First-principles data

formula	case	method	bond distance between the ruthenium centre and the carboxyl O donor atom [Å]	shortest ruthenium–water bond length [Å]	longest Ru–water bond distance [Å]
[Ru(C2H3O2)2(H2O)4] dissolved in water	octahedral, singlet, ligand bound by 2 carboxyl O; ligand, in any protonation state: acetate	B3LYP-D4/C-PCM with no outer waters	2.091	2.138	2.167